Crystal  Symmetry  Case  Theory  Site-averaged isomer shift δ_IS (rel. to Ir metal) [mm/s]
CaIr3P2  C2/m  Mössbauer hyperfine parameters of 193Ir  r²SCAN  -0.59